First-principles data

When C3H9Br2IS (C2/c) (at 4 GPa) is calculated with PET-MAD-S 1.6 (machine-learned potential), the lowest optical-branch frequency at the BZ center (negative for an imaginary mode) is 26.11 cm-1.
When FeCo2Rh (I4/mmm, no. 139) is calculated with PBEsol, the lowest optical-branch frequency at the BZ center (negative for an imaginary mode) is 177.6 cm-1.
We ran PBEsol on ordered Sr0.75Ca0.25S (P4/mmm, no. 123) and found that its lowest optical-branch frequency at the BZ center (negative for an imaginary mode) is 62.87 cm-1.
When KB2AsO6 (R-3, no. 148) is calculated with SevenNet-0 (machine-learned potential), the lowest optical-branch frequency at the BZ center (negative for an imaginary mode) is 105.7 cm-1.
When CaAl2P2 (P63/mmc, no. 194) is calculated with MACE-MPA-0 (machine-learned potential), the lowest optical-branch frequency at the BZ center (negative for an imaginary mode) is 68.98 cm-1.
When CrVZrN3 (P3m1, no. 156) is calculated with PET-OMat-S (machine-learned potential), the lowest optical-branch frequency at the BZ center (negative for an imaginary mode) is 111.6 cm-1.
When Rh6CoPt (Cmmm, no. 65) is calculated with PBEsol, the lowest optical-branch frequency at the BZ center (negative for an imaginary mode) is 122.4 cm-1.
When BaIn4Bi2 (C2/m, no. 12) is calculated with PET-OMAD-S (machine-learned potential) (remark: doubtful: it relaxed to a cell whose proportions differ from the given one's by over 8%), the lowest optical-branch frequency at the BZ center (negative for an imaginary mode) is 31.82 cm-1.
When C7H9N (C2/c, no. 15) is calculated with HSE06+D3, the lowest optical-branch frequency at the BZ center (negative for an imaginary mode) is 45.53 cm-1.
When V5Ta (P-62m, no. 189) is calculated with SevenNet-0 (machine-learned potential), the lowest optical-branch frequency at the BZ center (negative for an imaginary mode) is 71.33 cm-1.
When La4SnAsTe2 (P2/m, no. 10) is calculated with MACE-MPA-0 (machine-learned potential), the lowest optical-branch frequency at the BZ center (negative for an imaginary mode) is 58.85 cm-1.
We ran PBEsol on ZrTaAg8 (C2/m, no. 12) and found that its lowest optical-branch frequency at the BZ center (negative for an imaginary mode) is 51.25 cm-1.